First-principles data

Calculations on monoclinic Cd₃Au₂Sc₂ (C2/m) with PET-MAD-S 1.6 (machine-learned potential) yield an E_f of -0.51 eV/atom. With SevenNet-l3i5 (machine-learned potential), we obtain for orthorhombic Cr₂Zr₂CN₃ (Imm2) a lowest optical phonon frequency at Γ (imaginary shown as negative) of 97.46 cm⁻¹. Calculations on rhombohedral Zn₃HgCdO₅ (R3m) with MACE-MPA-0 (machine-learned potential) (remark: without LO-TO splitting) yield a highest Γ-point phonon frequency of 548 cm⁻¹. With r²SCAN, we obtain for Nb8Ga (I4/mmm) an average volume per atom of 17.7 Å^3/atom. Calculations on tetragonal Ni₃PdFePt₃ (P4mm) with MACE-MPA-0 (machine-learned potential) yield a G_H of 76.19 GPa, a polycrystalline Young's modulus (Hill) of 203.5 GPa, a single-crystal elastic constant C11 of 342.9 GPa, a single-crystal elastic constant C12 of 119.1 GPa, a single-crystal elastic constant C13 of 175.0 GPa and a single-crystal elastic constant C33 of 242.5 GPa. Calculations on Mn3FeV2Al2 (Fmmm) with MACE-MPA-0 (machine-learned potential) yield a lowest optical phonon frequency at Γ (imaginary shown as negative) of 157.1 cm⁻¹. Calculations on BaPtTeS6 (P312) with MACE-MPA-0 (machine-learned potential) yield a lowest optical phonon frequency at Γ (imaginary shown as negative) of 11.24 cm⁻¹. With GGA-PBEsol, we obtain for tetragonal Pd₈Mn (I4/mmm) (remark: doubtful: two programs disagree under PBEsol) a density of states within about 0.2 eV of the Fermi energy of 1.408 states/eV per atom and a max. atomic spin moment m_s of 3.884 μB. Calculations on hexagonal lutetium fluoride (P6₃/mmc) with HSE yield an average volume per atom of 11.2 Å^3/atom. With r²SCAN, we obtain for AuAlO2 (Pna21) an E_f of -1.92 eV/atom. Calculations on cubic IrSi₂ (Fm3̄m) with LAK yield a density of states within about 0.2 eV of the Fermi energy of 0.296 states/eV per atom and an avg. Fermi velocity v_F of 9.163 10⁵ m/s. Calculations on triclinic CH₃N₃O₂Se (P1̄) ((010) biaxial strain, ε_∥ = +1.6%, ε_⊥ = 0) with HISS (remark: doubtful) yield an orientationally averaged effective hole mass (harmonic average) of 3.965 mₑ. With GGA-PBEsol, we obtain for orthorhombic GaAlSn₆N₂ (Amm2) (remark: doubtful) a density of states within about 0.2 eV of the Fermi energy of 0.373 states/eV per atom. With HSE06+D3, we obtain for monoclinic BaAs₂Cl₈ (C2/m) a calculated smallest valence-to-conduction band gap at the same k-point of 3.998 eV. With r²SCAN, we obtain for CuGaC4N4 (P-43m) (remark: doubtful) an orientationally averaged effective hole mass (harmonic average) of 4.878 mₑ. With LDA+SOC, we obtain for hexagonal Mo₃TaSe₈ (P6̄m2) a density of states within about 0.4 eV of the Fermi energy of 0.205 states/eV per atom. Calculations on hexagonal MoHfSeTe₃ (P6̄m2) with r2SCAN+rVV10 yield an E_f of -0.66 eV/atom. Calculations on tetragonal PtPd₃Y₄ (P4/mmm) with MACE-MPA-0 (machine-learned potential) yield an average volume per atom of 21.7 Å^3/atom. Calculations on delafossite YCuO2 (R-3m) (+2.4% biaxial strain in the (10-10) plane) with GLLB-SC yield a calculated band gap of 4.45 eV. Experiment gives unstrained YCuO2 (phase not stated) an optical gap of 3.5 eV. Calculations on monoclinic ordered Sn₀.₅Ge₀.₅Pb₂ (Cm) with MS1 (remark: doubtful: it includes the strain energy of another functional's geometry) yield an E_f of 0.17 eV/atom. Calculations on monoclinic C₁₀H₈N₂ (P2₁/c) (+2% uniaxial deformation along [001]) with r2SCAN+D3(BJ) (remark: doubtful) yield an orientationally averaged effective hole mass (harmonic average) of 3.626 mₑ. With PET-OMat-S (machine-learned potential), we obtain for tetragonal Co₃Sr₂Sb₄ (P4̄m2) an average volume per atom of 23.3 Å^3/atom. With GGA-PBEsol, we obtain for monoclinic HgMnCl₂ (C2/m) an a of 6.152 Å, a unit-cell parameter b of 3.576 Å, a lattice parameter c of 9.495 Å, a D_calc of 5.319 g/cm3, a mean NN distance of 2.761 Å and a lattice angle β of the conventional cell of 102.6 °. Calculations on tetragonal Al₄Nb₂Sc (I4/mmm) (lattice fixed to that of LuNb₂Al₄) with HSE yield a calculated band gap of 0.00 eV. Calculations on tetragonal SnAl₄GeTe₂ (I4̄) (-1.2% uniaxial deformation along [110]) with r²SCAN yield an orientationally averaged effective hole mass (harmonic average) of 0.224 mₑ, an elastic strain energy of 1.065 meV atom⁻¹ and a uniaxial stress σ (positive in tension) of -0.980 GPa. With WC, we obtain for tetragonal In₂PdF₅ (P4/mmm) a density of states within about 0.2 eV of the Fermi energy of 0.066 states/eV per atom. With HSE, we obtain for orthorhombic Ca₂SO (Pmma) a calculated band gap of 2.05 eV. Calculations on tetragonal Al₂Rh₄FeAg (P4/mmm) with GGA-PBEsol yield an average volume per atom of 13.7 Å^3/atom. Calculations on monoclinic AlCsS₂ (C2/c) (lattice fixed to that of CsAlSe₂) with TASK (remark: doubtful) yield an orientationally averaged effective hole mass (harmonic average) of 2.809 mₑ. With mBEEF, we obtain for tetragonal Pt₆Ni₂Co₃Rh (I4/mmm) a net magnetization of 0.86 μ_B/atom. Calculations on hexagonal SnPt₂Y (P6₃/mmc) with r²SCAN yield a density of states within about 0.2 eV of the Fermi energy of 0.414 states/eV per atom. Calculations on monoclinic SnGeSSe (Pm) with r2SCAN+rVV10 yield an orientationally averaged effective hole mass (harmonic average) of 0.804 mₑ.